{"formula": "monoclinic ZrO₂", "case": "lanthanum atom occupying a zirconium lattice site next to a chlorine atom occupying an oxygen lattice site, charge +1, spin 1/2, on the O site with 3 Zr at a mean 2.09 Å, about C1 symmetry, nucleus: Cl with 2 O at 2.35 to 2.68 Å, 3 Zr at 2.49 to 2.97 Å and 1 La at 2.84 Å, part of the defect, 2.35 Å from the atom with the most spin", "xc": "hybrid DFT (HSE06)", "remark": "this charge is never the stable one; the sign means little, as η is near 1", "³⁵Cl quadrupole coupling constant [MHz]": -20.4, "η": 0.94}
{"formula": "transition state of the gas-phase ligand exchange Si(OCH₃)₄ + SiH₃N(CH₃)₂ → Si(N(CH₃)₂)(OCH₃)₃ + SiH₃OCH₃", "case": "singlet PES, step 1/2", "xc": "ωB97X-D3(BJ)", "r(Si–O) for the bond made in the reaction [Å]": 2.02, "Mayer bond order of the new Si–O bond made by the reaction": 0.42}